| formula | space group | case | functional | remark | result |
|---|---|---|---|---|---|
| trigonal MgMoF6 | P-31c | (0001) biaxial strain, ε = +0.8% | HSE12s | - | theoretical band gap 2.78 eV |
| cubic Tl2AgRhCl6 | Fm-3m | - | OFR2 | doubtful | hole effective mass (harmonic mean over directions) 2.749 m_0 |
| trigonal VPt3Se4Te4 | P3m1 | FM spin arrangement | HSE06+D3(BJ) | doubtful: it includes the strain energy of another functional's geometry | E_form -0.45 eV per atom |
| CoCu7 | P-6m2 | on the lattice of AgCu7 | DFT-r2SCAN | - | mean nearest-neighbor separation 2.403 Å; average Co-site bond length (11 nearest neighbors) 2.552 Å |